First-principles data

According to transition-state theory on r2SCAN-D4//PBE0-D3(BJ), the gas-phase reaction SiH3(NSi2H6) + HF → SiH2F(NSi2H6) + H2 (NSi2H6: disilylamido) (remark: not checked against measurements; the barrier from the reactants' complex may be much higher) has a decadic logarithm of the rate per molecule (s⁻¹) at T = 200 °C with 100 Pa of the co-reactant of -7.0, a decadic logarithm of the rate per molecule (s⁻¹) at T = 300 °C with 100 Pa of the co-reactant of -5.3 and a decadic logarithm of the rate per molecule (s⁻¹) at T = 400 °C with 100 Pa of the co-reactant of -4.1.
According to transition-state theory on ωB97M-V//PBE0-D3(BJ), the gas-phase reaction SiH(NMe2)3 + H2O → SiH(NMe2)2(OH) + HNMe2 (remark: not checked against measurements; the barrier from the reactants' complex may be much higher) has a decadic logarithm of the rate per molecule (s⁻¹) at T = 200 °C with 100 Pa of the co-reactant of -5.8, a decadic logarithm of the rate per molecule (s⁻¹) at T = 300 °C with 100 Pa of the co-reactant of -4.5 and a decadic logarithm of the rate per molecule (s⁻¹) at T = 400 °C with 100 Pa of the co-reactant of -3.5.
According to transition-state theory on r2SCAN-D4//PBE0-D3(BJ), the gas-phase reaction Zn(OtBu)2 + HF → ZnF(OtBu) + tBuOH (remark: not checked against measurements; the saddle lies below the separated products; the reactants first form a complex; the barrier from the reactants' complex may be much higher; at the collision or kT/h limit) has a decadic logarithm of the rate per molecule (s⁻¹) at T = 300 °C with 100 Pa of the co-reactant of 6.9 and a decadic logarithm of the rate per molecule (s⁻¹) at T = 400 °C with 100 Pa of the co-reactant of 6.9.
According to transition-state theory on PBE0-D3(BJ), the gas-phase reaction TiCp(OMe)3 + HF → TiF(OMe)3 + CpH (remark: not checked against measurements; the barrier from the reactants' complex may be much higher) has a decadic logarithm of the rate per molecule (s⁻¹) at T = 200 °C with 100 Pa of the co-reactant of -2.4, a decadic logarithm of the rate per molecule (s⁻¹) at T = 300 °C with 100 Pa of the co-reactant of -1.5 and a decadic logarithm of the rate per molecule (s⁻¹) at T = 400 °C with 100 Pa of the co-reactant of -0.9.
At the transition-state theory on PBE0-D3(BJ) level, the gas-phase reaction HfCp(NMe2)3 + NH3 → Hf(NH2)(NMe2)3 + CpH (remark: not checked against measurements; the barrier from the reactants' complex may be much higher) shows a decadic logarithm of the rate per molecule (s⁻¹) at T = 200 °C with 100 Pa of the co-reactant of -9.8, a decadic logarithm of the rate per molecule (s⁻¹) at T = 300 °C with 100 Pa of the co-reactant of -7.7 and a decadic logarithm of the rate per molecule (s⁻¹) at T = 400 °C with 100 Pa of the co-reactant of -6.2.
According to transition-state theory on CCSD(T)//PBE0-D3(BJ), the gas-phase reaction AsEt3 + NH3 → AsEt2(NH2) + C2H6 (remark: not checked against measurements; the barrier from the reactants' complex may be much higher) has a decadic logarithm of the rate per molecule (s⁻¹) at T = 200 °C with 100 Pa of the co-reactant of -27.3, a decadic logarithm of the rate per molecule (s⁻¹) at T = 300 °C with 100 Pa of the co-reactant of -22.0 and a decadic logarithm of the rate per molecule (s⁻¹) at T = 400 °C with 100 Pa of the co-reactant of -18.3.
At the transition-state theory on r2SCAN-D4//PBE0-D3(BJ) level, the gas-phase reaction V(OiPr)4 + H2O → V(OH)(OiPr)3 + iPrOH (remark: not checked against measurements; the saddle lies below the separated products; the barrier from the reactants' complex may be much higher) shows a decadic logarithm of the rate per molecule (s⁻¹) at T = 200 °C with 100 Pa of the co-reactant of 0.8, a decadic logarithm of the rate per molecule (s⁻¹) at T = 300 °C with 100 Pa of the co-reactant of 1.0 and a decadic logarithm of the rate per molecule (s⁻¹) at T = 400 °C with 100 Pa of the co-reactant of 1.2.
According to transition-state theory on CCSD(T)//PBE0-D3(BJ), the gas-phase reaction HfCp(NMe2)3 + NH3 → HfCp(NH2)(NMe2)2 + HNMe2 (remark: not checked against measurements; the barrier from the reactants' complex may be much higher) has a decadic logarithm of the rate per molecule (s⁻¹) at T = 200 °C with 100 Pa of the co-reactant of -2.4, a decadic logarithm of the rate per molecule (s⁻¹) at T = 300 °C with 100 Pa of the co-reactant of -1.7 and a decadic logarithm of the rate per molecule (s⁻¹) at T = 400 °C with 100 Pa of the co-reactant of -1.1.
At the transition-state theory on CCSD(T)//PBE0-D3(BJ) level, the gas-phase reaction TiCp2Me2 + SiH4 → TiCp2HMe + SiH3Me (remark: not checked against measurements) shows a decadic logarithm of the rate per molecule (s⁻¹) at T = 200 °C with 100 Pa of the co-reactant of -11.2, a decadic logarithm of the rate per molecule (s⁻¹) at T = 300 °C with 100 Pa of the co-reactant of -9.0 and a decadic logarithm of the rate per molecule (s⁻¹) at T = 400 °C with 100 Pa of the co-reactant of -7.5.
According to transition-state theory on ωB97M-V//PBE0-D3(BJ), the gas-phase reaction BiH3 + NH3 → BiH2(NH2) + H2 (remark: not checked against measurements; the barrier from the reactants' complex may be much higher) has a decadic logarithm of the rate per molecule (s⁻¹) at T = 200 °C with 100 Pa of the co-reactant of -16.3, a decadic logarithm of the rate per molecule (s⁻¹) at T = 300 °C with 100 Pa of the co-reactant of -12.8 and a decadic logarithm of the rate per molecule (s⁻¹) at T = 400 °C with 100 Pa of the co-reactant of -10.3.
According to transition-state theory on PBE0-D3(BJ), the gas-phase reaction Ga(NEt2)3 + HF → GaF(NEt2)2 + HNEt2 (remark: not checked against measurements; the reactants first form a complex; the barrier from the reactants' complex may be much higher) has a decadic logarithm of the rate per molecule (s⁻¹) at T = 400 °C with 100 Pa of the co-reactant of 6.2.
At the transition-state theory on ωB97M-V//PBE0-D3(BJ) level, the gas-phase reaction SiMe3(NC4H8) + HF → SiMe2F(NC4H8) + CH4 (NC4H8: pyrrolidino) (remark: not checked against measurements; the barrier from the reactants' complex may be much higher) shows a decadic logarithm of the rate per molecule (s⁻¹) at T = 200 °C with 100 Pa of the co-reactant of -11.9, a decadic logarithm of the rate per molecule (s⁻¹) at T = 300 °C with 100 Pa of the co-reactant of -9.4 and a decadic logarithm of the rate per molecule (s⁻¹) at T = 400 °C with 100 Pa of the co-reactant of -7.7.
At the transition-state theory on PBE0-D3(BJ) level, the gas-phase reaction Rh(hfac)(chd) + H2 → RhH(chd) + Hhfac (chd: 1,3-cyclohexadiene, hfac: hexafluoroacetylacetonato) (remark: not checked against measurements; the saddle lies below the separated products; oxidative addition wasn't searched) shows a decadic logarithm of the rate per molecule (s⁻¹) at T = 200 °C with 100 Pa of the co-reactant of -9.9, a decadic logarithm of the rate per molecule (s⁻¹) at T = 300 °C with 100 Pa of the co-reactant of -6.3 and a decadic logarithm of the rate per molecule (s⁻¹) at T = 400 °C with 100 Pa of the co-reactant of -3.7.
According to transition-state theory on PBE0-D3(BJ), the gas-phase reaction Ti(C5Me5)(OMe)3 + H2O → Ti(OH)(OMe)3 + C5Me5H (remark: not checked against measurements; the barrier from the reactants' complex may be much higher) has a decadic logarithm of the rate per molecule (s⁻¹) at T = 200 °C with 100 Pa of the co-reactant of -9.6, a decadic logarithm of the rate per molecule (s⁻¹) at T = 300 °C with 100 Pa of the co-reactant of -7.5 and a decadic logarithm of the rate per molecule (s⁻¹) at T = 400 °C with 100 Pa of the co-reactant of -6.1.
According to transition-state theory on CCSD(T)//ωB97M-V, the gas-phase reaction La(OMe)3 + NH3 → La(NH2)(OMe)2 + MeOH (remark: not checked against measurements; the saddle lies below the separated products; the reactants first form a complex; the barrier from the reactants' complex may be much higher) has a decadic logarithm of the rate per molecule (s⁻¹) at T = 200 °C with 100 Pa of the co-reactant of -1.6, a decadic logarithm of the rate per molecule (s⁻¹) at T = 300 °C with 100 Pa of the co-reactant of 0.1 and a decadic logarithm of the rate per molecule (s⁻¹) at T = 400 °C with 100 Pa of the co-reactant of 1.2.
At the transition-state theory on ωB97M(2)//PBE0-D3(BJ) level, the gas-phase reaction Mo(EtCp)2H2 + H2 → Mo(EtCp)H3 + EtCpH (remark: not checked against measurements; the saddle lies below the separated products; far from the other functionals; a ground state's spin is unsure; the products need a change of spin; oxidative addition wasn't searched) shows a decadic logarithm of the rate per molecule (s⁻¹) at T = 200 °C with 100 Pa of the co-reactant of -28.6, a decadic logarithm of the rate per molecule (s⁻¹) at T = 300 °C with 100 Pa of the co-reactant of -22.8 and a decadic logarithm of the rate per molecule (s⁻¹) at T = 400 °C with 100 Pa of the co-reactant of -18.8.
According to transition-state theory on r2SCAN-D4//PBE0-D3(BJ), the gas-phase reaction IrCp(CO)2 + NH3 → Ir(NH2)(CO)2 + CpH (remark: not checked against measurements; the saddle lies below the separated products; the barrier from the reactants' complex may be much higher) has a decadic logarithm of the rate per molecule (s⁻¹) at T = 200 °C with 100 Pa of the co-reactant of -8.5, a decadic logarithm of the rate per molecule (s⁻¹) at T = 300 °C with 100 Pa of the co-reactant of -6.7 and a decadic logarithm of the rate per molecule (s⁻¹) at T = 400 °C with 100 Pa of the co-reactant of -5.3.
At the transition-state theory on PBE0-D3(BJ) level, the gas-phase reaction Co(EtCp)2 + H2 → Co(EtCp)H + EtCpH (remark: not checked against measurements; the saddle lies below the separated products; the functionals disagree widely; a ground state's spin is unsure; the products need a change of spin; oxidative addition wasn't searched) shows a decadic logarithm of the rate per molecule (s⁻¹) at T = 200 °C with 100 Pa of the co-reactant of -10.7, a decadic logarithm of the rate per molecule (s⁻¹) at T = 300 °C with 100 Pa of the co-reactant of -8.1 and a decadic logarithm of the rate per molecule (s⁻¹) at T = 400 °C with 100 Pa of the co-reactant of -6.3.
At the transition-state theory on PBE0-D3(BJ) level, the gas-phase reaction ZrEt4 + H2O → ZrEt3(OH) + C2H6 (remark: not checked against measurements; the reactants first form a complex; the barrier from the reactants' complex may be much higher) shows a decadic logarithm of the rate per molecule (s⁻¹) at T = 200 °C with 100 Pa of the co-reactant of 3.6, a decadic logarithm of the rate per molecule (s⁻¹) at T = 300 °C with 100 Pa of the co-reactant of 3.3 and a decadic logarithm of the rate per molecule (s⁻¹) at T = 400 °C with 100 Pa of the co-reactant of 3.0.
At the transition-state theory on PBE0-D3(BJ) level, the gas-phase reaction AlMeCl2 + HF → AlFCl2 + CH4 (remark: not checked against measurements; the reactants first form a complex; the barrier from the reactants' complex may be much higher) shows a decadic logarithm of the rate per molecule (s⁻¹) at T = 200 °C with 100 Pa of the co-reactant of 5.0, a decadic logarithm of the rate per molecule (s⁻¹) at T = 300 °C with 100 Pa of the co-reactant of 4.6 and a decadic logarithm of the rate per molecule (s⁻¹) at T = 400 °C with 100 Pa of the co-reactant of 4.4.
According to transition-state theory on r2SCAN-D4//PBE0-D3(BJ), the gas-phase reaction LaEt3 + NH3 → LaEt2(NH2) + C2H6 (remark: not checked against measurements; the reactants first form a complex; the barrier from the reactants' complex may be much higher) has a decadic logarithm of the rate per molecule (s⁻¹) at T = 200 °C with 100 Pa of the co-reactant of 6.7, a decadic logarithm of the rate per molecule (s⁻¹) at T = 300 °C with 100 Pa of the co-reactant of 6.1 and a decadic logarithm of the rate per molecule (s⁻¹) at T = 400 °C with 100 Pa of the co-reactant of 5.7.
At the transition-state theory on r2SCAN-D4//PBE0-D3(BJ) level, the gas-phase reaction AlH3(NEtMe2) + HF → AlH2F(NEtMe2) + H2 (remark: not checked against measurements; the reactants first form a complex; the barrier from the reactants' complex may be much higher) shows a decadic logarithm of the rate per molecule (s⁻¹) at T = 200 °C with 100 Pa of the co-reactant of 4.1, a decadic logarithm of the rate per molecule (s⁻¹) at T = 300 °C with 100 Pa of the co-reactant of 3.7 and a decadic logarithm of the rate per molecule (s⁻¹) at T = 400 °C with 100 Pa of the co-reactant of 3.5.
According to transition-state theory on PBE0-D3(BJ), the gas-phase reaction Sr(C5Me5)2 + HF → Sr(C5Me5)F + C5Me5H (remark: not checked against measurements; the saddle lies below the separated products; the reactants first form a complex; the barrier from the reactants' complex may be much higher) has a decadic logarithm of the rate per molecule (s⁻¹) at T = 400 °C with 100 Pa of the co-reactant of 6.8.
At the transition-state theory on ωB97M(2)//PBE0-D3(BJ) level, the gas-phase reaction WOCl4 + SiH4 → W(O)HCl3 + SiH3Cl (remark: not checked against measurements) shows a decadic logarithm of the rate per molecule (s⁻¹) at T = 200 °C with 100 Pa of the co-reactant of -5.8, a decadic logarithm of the rate per molecule (s⁻¹) at T = 300 °C with 100 Pa of the co-reactant of -4.3 and a decadic logarithm of the rate per molecule (s⁻¹) at T = 400 °C with 100 Pa of the co-reactant of -3.2.
According to transition-state theory on ωB97M-V//PBE0-D3(BJ), the gas-phase reaction AsEt3 + H2O → AsEt2(OH) + C2H6 (remark: not checked against measurements; the barrier from the reactants' complex may be much higher) has a decadic logarithm of the rate per molecule (s⁻¹) at T = 200 °C with 100 Pa of the co-reactant of -26.2, a decadic logarithm of the rate per molecule (s⁻¹) at T = 300 °C with 100 Pa of the co-reactant of -21.1 and a decadic logarithm of the rate per molecule (s⁻¹) at T = 400 °C with 100 Pa of the co-reactant of -17.5.
At the transition-state theory on ωB97M-V//PBE0-D3(BJ) level, the gas-phase reaction ZnBr2 + HF → ZnFBr + HBr (remark: not checked against measurements; the saddle lies below the separated products; the barrier from the reactants' complex may be much higher) shows a decadic logarithm of the rate per molecule (s⁻¹) at T = 200 °C with 100 Pa of the co-reactant of -1.2, a decadic logarithm of the rate per molecule (s⁻¹) at T = 300 °C with 100 Pa of the co-reactant of -0.3 and a decadic logarithm of the rate per molecule (s⁻¹) at T = 400 °C with 100 Pa of the co-reactant of 0.4.
At the transition-state theory on PBE0-D3(BJ) level, the gas-phase reaction AuMe3(PMe3) + NH3 → AuMe2(NH2)(PMe3) + CH4 (remark: not checked against measurements; the barrier from the reactants' complex may be much higher) shows a decadic logarithm of the rate per molecule (s⁻¹) at T = 200 °C with 100 Pa of the co-reactant of -15.9, a decadic logarithm of the rate per molecule (s⁻¹) at T = 300 °C with 100 Pa of the co-reactant of -12.6 and a decadic logarithm of the rate per molecule (s⁻¹) at T = 400 °C with 100 Pa of the co-reactant of -10.3.
At the transition-state theory on ωB97M-V//PBE0-D3(BJ) level, the gas-phase reaction Ir(iPr-amd)(CO)2 + H2 → IrH(CO)2 + HiPr-amd (iPr-amd: N,N'-diisopropylacetamidinato) (remark: not checked against measurements; the saddle lies below the separated products; oxidative addition wasn't searched) shows a decadic logarithm of the rate per molecule (s⁻¹) at T = 200 °C with 100 Pa of the co-reactant of -8.8, a decadic logarithm of the rate per molecule (s⁻¹) at T = 300 °C with 100 Pa of the co-reactant of -5.8 and a decadic logarithm of the rate per molecule (s⁻¹) at T = 400 °C with 100 Pa of the co-reactant of -4.4.
At the transition-state theory on ωB97M(2)//PBE0-D3(BJ) level, the gas-phase reaction SiMe2(OMe)2 + NH3 → SiMe(NH2)(OMe)2 + CH4 (remark: not checked against measurements; the barrier from the reactants' complex may be much higher) shows a decadic logarithm of the rate per molecule (s⁻¹) at T = 200 °C with 100 Pa of the co-reactant of -21.1, a decadic logarithm of the rate per molecule (s⁻¹) at T = 300 °C with 100 Pa of the co-reactant of -17.0 and a decadic logarithm of the rate per molecule (s⁻¹) at T = 400 °C with 100 Pa of the co-reactant of -14.1.
According to transition-state theory on CCSD(T)//PBE0-D3(BJ), the gas-phase reaction Hf(OMe)4 + H2S → Hf(OMe)3(SH) + MeOH (remark: not checked against measurements; the saddle lies below the separated products; the barrier from the reactants' complex may be much higher) has a decadic logarithm of the rate per molecule (s⁻¹) at T = 200 °C with 100 Pa of the co-reactant of 0.8, a decadic logarithm of the rate per molecule (s⁻¹) at T = 300 °C with 100 Pa of the co-reactant of 1.3 and a decadic logarithm of the rate per molecule (s⁻¹) at T = 400 °C with 100 Pa of the co-reactant of 1.6.
At the transition-state theory on r2SCAN-D4//PBE0-D3(BJ) level, the gas-phase reaction Al(acac)3 + HF → AlF(acac)2 + Hacac (acac: acetylacetonato) (remark: not checked against measurements; the barrier from the reactants' complex may be much higher) shows a decadic logarithm of the rate per molecule (s⁻¹) at T = 200 °C with 100 Pa of the co-reactant of -8.2, a decadic logarithm of the rate per molecule (s⁻¹) at T = 300 °C with 100 Pa of the co-reactant of -6.2 and a decadic logarithm of the rate per molecule (s⁻¹) at T = 400 °C with 100 Pa of the co-reactant of -4.8.
At the transition-state theory on ωB97M-V//PBE0-D3(BJ) level, the gas-phase reaction Ir(Me-amd)3 + H2O → Ir(OH)(Me-amd)2 + HMe-amd (Me-amd: N,N'-dimethylacetamidinato) (remark: not checked against measurements; the saddle lies below the separated products; the barrier from the reactants' complex may be much higher) shows a decadic logarithm of the rate per molecule (s⁻¹) at T = 200 °C with 100 Pa of the co-reactant of -5.4, a decadic logarithm of the rate per molecule (s⁻¹) at T = 300 °C with 100 Pa of the co-reactant of -4.3 and a decadic logarithm of the rate per molecule (s⁻¹) at T = 400 °C with 100 Pa of the co-reactant of -3.4.